Q: What does MS1 give for C22H2F10O2Se3 [P-1] (remark: doubtful)?
A: The electron band mass is 6.38 m_e.

Task: estimate the vdW-DF3-opt1 result for SiH4 (silane) [C2/c].
Answer: atomic volume 12 A^3/atom